Simulation summary

Calculations on the V_{In}^{×} defect in chalcopyrite LiInTe2 (pure-element reservoirs, 32-atom supercell) with r2SCAN+D3(BJ)-ATM (remark: doubtful: it includes the strain energy of another functional's geometry) yield a formation enthalpy of 3.4 eV.
With r2SCAN, we obtain for the (11-20) surface of AuCuSn2 (P-6m2, #187) (4.2 Å slab) (remark: doubtful: it includes the strain energy of another functional's geometry) an E_surf of 0.7 J/m^2.
With MACE-MPA-0 (machine-learned potential), we obtain for a freestanding sheet of MnPtSe3S an enthalpy of formation of -0.4 eV atom⁻¹.
Calculations on the V_{Te}^{×} defect (site 3 of 3) in Hf2ZrSe3Te3 (P3m1, #156) (36-atom supercell) with PBE+D3(BJ) yield an average outward displacement of the defect's nearest neighbors of 0.009 Å and a displacement d_max of the most displaced host atom of 0.024 Å.
With r2SCAN, we obtain for the (100) surface of TaMoC2 (Imm2, #44) (7.4 Å slab) a density of states within about 0.2 eV of the Fermi energy of 0.675 states/eV per atom.
Calculations on WMo3S4Te4 (Pm) with r2SCAN (remark: doubtful: the average over energy may be far from the value at the Fermi level itself, and can even change the other way) yield a density of states within about 0.4 eV of the Fermi energy of 0.311 states/eV per atom.
With HSE06@PBE, we obtain for the (100) surface of t-HfO2 (8.9 Å slab) a VBM depth below vacuum of 6.2 eV.
With PBEsol, we obtain for a neutral Co vacancy in CoNiSi4 (P4/mmm) (24-atom cell, from the pure elements) a formation enthalpy of 3.3 eV.